Computed values

We ran r2SCAN on neutral H at an interstitial site in ordered Sn$_{0.375}$Ge$_{0.625}$ (#115) (32 atoms per supercell) and found that its maximum host-atom displacement is 0.452 angstrom.
When PbSn$_2$Nb$_2$TiZr$_3$ (#38) is calculated with r2SCAN, the crystal density is 8.203 g cm⁻³, the mean nearest-neighbor separation is 2.848 angstrom, the lattice constant a is 3.897 angstrom, the cell length b is 13.14 angstrom, the lattice constant c is 7.526 angstrom and the average distance from Ti to its 4 nearest neighbors is 2.754 angstrom.
When the (010) surface of ZrPt6Zn5 (Cmmm) (12.0 Å film) is calculated with HISS, the density of electronic states g(E) within roughly 0.2 eV on either side of the Fermi level is 0.331 states/eV per atom.
We ran HSE06 on CaPt3B (Pm) and found that its density of electronic states g(E) within roughly 0.4 eV on either side of the Fermi level is 0.276 states/eV per atom.
When the (010) surface of NiWO4 (P2/c) (16.9 Å film) is calculated with r2SCAN (remark: not the ground state), the largest on-site spin moment is 1.677 μB.
We ran r2SCAN on Zr$_6$Hf$_2$SiCN$_4$ (#5) and found that its density of electronic states g(E) within roughly 0.4 eV on either side of the Fermi level is 0.496 states/eV per atom and its HfZr$_3$CN$_2$–HfZr$_3$SiN$_2$ mixing energy (Imm2 endmembers as reference) is 0.104 meV per atom.
When PdCaSeO$_6$ (#149) is calculated with MACE-MPA-0 (machine-learned potential), the ΔE$_f$ is -1.31 eV/atom.
When O incorporated on the N sublattice in Sc$_8$C$_4$N (#166) (1 out of 4) is calculated with HSE06 (remark: doubtful: the average over energy may be far from the value at the Fermi level itself, and can even change the other way), the density of electronic states g(E) within roughly 0.4 eV on either side of the Fermi level is 0.389 states/eV per atom.
When the (10-10) surface of LaRhGa (P-62m) (6.1 Å film) is calculated with HSE06 (remark: doubtful: it includes the strain energy of another functional's geometry), the E$_{surf}$ is 1.09 J/m2.
We ran PBEsol on NbNiCuAl (F-43m) and found that its lowest ω$_{opt}$(Γ) (< 0 if imaginary) is 139.1 1/cm.
We ran LDA on RuBaP(100) surface (#129) (4.0 Å thick) and found that its calculated VBM–CBM gap is 0.00 eV.
We ran GW (G0W0 from r²SCAN) on CdSrBaAs$_2$(010) surface (#36) (8.7 Å thick) and found that its calculated VBM–CBM gap is 1.58 eV.
When BaGa2Si2 (Cmcm) is calculated with r²SCAN+SOC, the density of electronic states g(E) within roughly 0.2 eV on either side of the Fermi level is 0.131 states/eV per atom.
We ran PBEsol+DMFT on a neutral Sn-on-Ag antisite in Pd9Ag2Sn (P4/mmm) (24-atom cell) and found that its max. long-lived d moment (PM state) is 0.062 μB and its instantaneous d-shell moment (maximum over sites) is 0.674 μB.
We ran rSCAN on a 2D sheet of C$_2$N$_2$H$_5$Cl (#36) (2-layer) (remark: doubtful) and found that its E$_{vac}$ − E$_{CBM}$ is 3.10 eV.
We ran HISS on the (101) surface of YRh2Zn2 (P4/mbm) (11.2 Å film) and found that its density of electronic states g(E) within roughly 0.2 eV on either side of the Fermi level is 0.285 states/eV per atom.
We ran N12 on PdNi$_{11}$Ta$_2$Ca$_2$ (#139) and found that its average volume per atom is 13.1 Å^3/atom.
When Ce$_2$N$_2$Se(10$\bar{1}$1) surface (#164) (12.1 Å thick) is calculated with HSE06, the calculated VBM–CBM gap is 1.58 eV.
We ran BEEF-vdW on Sn$_7$ZrPt$_8$ (#187) (dopants on mutually distant sites) and found that its density of electronic states g(E) within roughly 0.4 eV on either side of the Fermi level is 0.437 states/eV per atom.
We ran PBEsol on ordered In$_{0.75}$Ga$_{0.25}$P$_{0.75}$Sb$_{0.25}$(010) surface (#38) (16.7 Å thick) and found that its E$_{vac}$ − E$_{CBM}$ is 4.34 eV.
When a slab model of the (0001) surface of Ni$_3$Rh$_2$ (parent-cubic {111} orientation, thickness of about 10 Å, with replacement of the outermost nickel by platinum) is calculated with HSE06, the electron work function is 5.77 eV.
When a neutral missing Pt atom (next to 12 Pt) in Pt$_7$Ge (#225) (32 atoms per supercell) is calculated with rMS-RPBEl, the density of electronic states g(E) within roughly 0.4 eV on either side of the Fermi level is 0.920 states/eV per atom.
When Sn$_2$Pb$_2$MgSe$_5$(100) surface (#44) (8.3 Å thick) is calculated with BLYP, the valence band maximum below the vacuum level is 4.27 eV.
When W incorporated on the Ni sublattice in fluorite-type nickel disilicide (1 out of 16) is calculated with rMS-RPBEl (remark: doubtful: it includes the strain energy of another functional's geometry), the substitution energy is 1.72 eV.